Calculated properties

compound & space group & system & method & remark & result \\
\hline
the reaction CHCHCCHC* → CHCCHC* + CH* on Co(0001) & - & - & harmonic transition-state theory on rev-vdW-DF2 & this method missed its lab check on barriers & log10(kf/s⁻¹) at 200 °C 1.8; log10(kf/s⁻¹) at 300 °C 3.9; log10(kf/s⁻¹) at 400 °C 5.3; log10 of the reverse reaction rate per site in s⁻¹ at unit coverages and 300 °C 4.0 \\
wurtzite AlN with Mg on 16.7% of the cation sites and Ti on 16.7% of the cation sites & - & (0001) film at +2% biaxial strain, one quasi-random Al32Mg8Ti8N48 cell, single domain & DFT (PBEsol) & not checked against measurements & stiffness matrix element C11 289 GPa; stiffness matrix element C12 121 GPa; stiffness matrix element C13 118 GPa; stiffness matrix element C33 168 GPa; stiffness matrix element C44 104 GPa \\
interstitial H₂ in amorphous InGaZnO_x (In:Ga:Zn = 2:1:1) & - & - & HSE06 (relaxed in HSE06) & a learned potential made the glass; not checked against measurements & SD of min. single-hop barrier over void-adjacent sites (H₂ → metal-bound H + OH, charge 0) 0.18 eV; standard deviation σ over sites neighbouring voids of the smallest energy barrier for H₂ to reach another site in one jump in the 0 charge state 0.32 eV \\
Al₃Lu intermetallic & Pm-3m & Lu-on-Al antisite defect & PBEsol + dilute-defect thermodynamics with r2SCAN vibrations & not checked against measurements & lg cd at thermal equilibrium, 400 °C, stoichiometric material, cd per lattice site -13.2; base-10 logarithm of the equilibrium number of defects per lattice site at 400 °C in off-stoichiometric material with 0.2 at.% excess aluminum -22.0; base-10 logarithm of the equilibrium number of defects per lattice site at 400 °C in off-stoichiometric material with 0.2 at.% excess lutetium -2.7 \\
product complex of the gas-phase oxygen transfer WO2Cl2 + CO → WOCl2 + CO2 & - & multiplicity = 1 & PW6B95-D3(BJ)//ωB97X-D3(BJ) & not checked against measurements; strong spin-orbit coupling is left out & enthalpy relative to the separated reactants at 298 K 57.3 kJ/mol \\
H-terminated Si(100)-(2×1) (one H per dimer atom) & - & C atom (in C10H14IrO4; bonded to O and 2 C; one of 4 alike) of the adsorbed product of the step Si-H* + Ir(acac)3 → Si-Ir(acac)2* + Hacac, at a coverage of 0.85/nm² & HSE06 ΔSCF on r2SCAN+rVV10 geometries & its lab check passed, but had no case like this; the product may have lower forms; less sure, as electrons probably drifted into a level that the hole pulls down & C 1s binding energy (referenced to the vacuum level of the adsorbate-free surface, calibrated to one measured line) 291.60 eV \\
copper atom replacing iridium at the Σ3 [1-10](112) symmetric tilt grain boundary in IrAl of CsCl type & - & areal solute density 1/0.88 nm⁻² & RPBE & not checked against measurements & effect of solute on work of separation, per solute atom, Rice-Wang (positive = cohesion-enhancing, negative = embrittling), ground-state solute site on either fracture surface -0.42 eV \\
amorphous mixed oxide of indium, gallium and zinc in the atomic proportions 3:1:1 & - & mean spectrum of 8 random O atoms, no defects, quench #3, broadening = 1 eV, energy calibrated to expt. ZnO peak & r2SCAN with half a core hole & not checked against measurements; a learned potential made the glass & O K-edge absorption intensity at the top of peak 1 of 2 (as a cross section) 0.93 Mb; O K-edge XAS peak cross-section (peak 2 of 2) 0.96 Mb \\
zinc-blende GeSi & F-43m & Sr on Si's site & DD-RSH-CAM & not converged with the cell's size & transition level ε(+/0) measured from the VBM 0.21 eV; transition level ε(+/0) measured down from the CBM 0.80 eV \\
TaNiGe & Pnma & r2SCAN structure, axes b < a < c & r2SCAN + Boltzmann transport with a constant mean free path & this method missed its lab check & Hall carrier density at 295 K from the absolute value of the average Hall coefficient 2.53 ×10²² cm⁻³; μH/λ at 295 K (mean free path λ in nm) 1.28 cm² V⁻¹ s⁻¹ \\
amorphous H₁₂Si₁₀₈ (a-Si:H, 10 at.% H) & - & one triplet O2 molecule, at the minimum-energy site of one simulation cell, centre 2.67 Å from the closest atom of the guest-free glass, closest contact O···H = 2.56 Å & r2SCAN+rVV10 & not checked against measurements; a learned potential made the glass; the search can miss sites where the gas takes an electron or reacts; for the intact gas, which may also react with the glass & gas insertion energy E_ins (w.r.t. the free gas, negative for binding) -0.35 eV; zero-point energy (ZPE) contribution to the energy of solution 0.01 eV \\
alpha-aluminum oxide & R-3c & interstitial Fe, charge -1, spin 1/2, about C1 symmetry, nucleus: O with 3 Al at 1.73 to 1.87 Å, 2.77 Å from the atom with the most spin & DD-PBE0 on HSE06 geometries & this charge is never the stable one; the sign means little, as η is near 1 & ¹⁷O quadrupole coupling constant 1.86 MHz \\